First-principles data

With r2SCAN on HSE06 geometries, we obtain for Hf on Al's site next to interstitial H in theta-Al2O3 (C2/m) (charge -1, spin 1/2, on the Al site with 6 O at a mean 1.93 Å, about Cs symmetry, nucleus: O with 3 Al at 1.77 to 1.82 Å, 3.48 Å from the atom with the most spin) (remark: in a test radical the isotropic part was over 25% off the all-electron value) an isotropic ¹⁷O hyperfine coupling a of -71.9 MHz and an axial ¹⁷O hyperfine coupling b (A∥ = a + 2b) of -8.42 MHz.

With PBEsol on r2SCAN geometries, we obtain for dissolved Sc in TaN (P-62m) (rich limits set by the pure elements or spontaneous vacancies, ignoring other compounds) (remark: the same calculation in r2SCAN missed its lab check; may not be converged with the cell's size; this route is in doubt) an equilibrium activation energy of diffusion by Ta vacancies, from its most stable site (Ta-rich) of 7.25 eV and an equilibrium activation energy of diffusion by Ta vacancies, from its most stable site (N-rich) of 4.56 eV.

With r2SCAN+rVV10//rev-vdW-DF2, we obtain for the reaction Hf(CH3O)(MeCp)2(CH3)(g) + SiH2Cl2(g) → HfSi(s) + 2 cyclo[C(CH2)CHCHCHCH](g) + HCHO(g) + H2(g) + CH4(g) + 2 HCl(g) (remark: this method missed its lab check, putting depositions too far uphill) an electronic reaction energy of 7.21 eV, a reaction free energy with each gas at 1 bar (200 °C) of 3.46 eV, a reaction free energy with each gas at 1 bar (300 °C) of 2.78 eV and a reaction free energy with each gas at 1 bar (400 °C) of 2.10 eV.

With GGA-PBEsol, we obtain for layered hexagonal (held flat) Zn0.67Mg0.33O with Li on 8.33% of the cation sites and compensating vacancies on 4.17% of the O sites (stress-free, one quasi-random Zn28Mg16Li4O46 cell) (remark: not checked against measurements) a lattice constant a of 3.457 Å and a lattice constant c of 4.331 Å.

With harmonic transition-state theory on r2SCAN+rVV10//rev-vdW-DF2, we obtain for the elementary step SiH3CH3* → SiH2CH3* + H* on the Ni/Si-terminated NiSi(111) surface precovered by 1.9 acac nm⁻² (1.54 nm² cell, acac: acetylacetonate) (remark: the same calculation in rev-vdW-DF2 missed its lab check on clean surfaces' barriers) a log10 of the forward rate constant in s⁻¹ (200 °C) of 10.1, a log10 of the forward rate constant in s⁻¹ (300 °C) of 10.4, a log10 of the forward rate constant in s⁻¹ (400 °C) of 10.6, a log10 of the backward rate constant in s⁻¹ (300 °C, per site at unit coverages) of 0.6 and a log10 of the reaction probability per collision from the gas (300 °C, if the layer doesn't block it) of -1.4.

With HSE, we obtain for the oxygen vacancy with an added hydrogen atom near the interface of orthorhombic Hf0.5Zr0.5O2(100) deposited on amorphous SiO2 (1.9 Å into the a-SiO2 from interface 1) (remark: one site in one model; not checked against measurements) a binding energy (positive if bound) relative to interstitial H 2.8 Å into the amorphous SiO2 (Fermi level at the CBM of orthorhombic Hf0.5Zr0.5O2) of 0.51 eV.

Calculations on the etch step (*N)2(*NH)SiH + HF(g) + HF(g) → (*N)2(*NH)SiF + HF(g) + H2(g) (HF replacing H, with a second HF as the proton's relay) on β-phase Si3N4(0001) with 6.0 Si-H and 6.0 NH per square nanometre (computational cell spanning 1.50 nm² in the surface plane) with transition-state theory on r2SCAN+rVV10 (remark: this method missed its lab check on barriers) yield a log10 of the rate constant of crossing the barrier in s⁻¹ (from the adsorbed state, 25 °C) of -13.8, a log10 of the rate constant of crossing the barrier in s⁻¹ (from the adsorbed state, 250 °C) of -2.8 and a log10 of the rate constant of crossing the barrier in s⁻¹ (from the adsorbed state, 600 °C) of 3.1.

With RPBE, we obtain for grain boundary diffusion of Be along the Σ5 (210)[001] symmetric tilt grain boundary in fcc Rh (remark: the same calculation in r2SCAN missed its lab check) an activation energy including any defect formation (along [001]) of 1.59 eV, an activation energy including any defect formation (along [1-20]) of 2.16 eV, an activation energy in the easiest direction minus the bulk's of -1.19 eV and an activation energy in the easiest direction minus the bulk's, plus the segregation energy of -2.32 eV.